Sc2Fe3Cu (10-10) surface (P63/mmc, #194), t_film = 8.3 Å
functional: PBEsol+DMFT
largest long-lived d-shell local moment in the paramagnetic state: 2.067 μ_B
instantaneous d-shell moment (maximum over sites): 2.441 μ_B

C15 TiCr2
functional: PBEsol+DMFT
largest long-lived d-shell local moment in the paramagnetic state: 0.108 μ_B
instantaneous d-shell moment (maximum over sites): 1.993 μ_B

Fe9Co2Pt (P4/mmm, #123), neutral v_Co defect, simulation box of 24 atoms
functional: PBEsol+DMFT
largest long-lived d-shell local moment in the paramagnetic state: 2.411 μ_B
instantaneous d-shell moment (maximum over sites): 2.698 μ_B

BaCoGa6 (P4/mmm, #123), Zn_Ga defect (next to 5 Ga), 16.7% Zn doping
functional: PBEsol+DMFT
largest long-lived d-shell local moment in the paramagnetic state: 0.379 μ_B
instantaneous d-shell moment (maximum over sites): 1.416 μ_B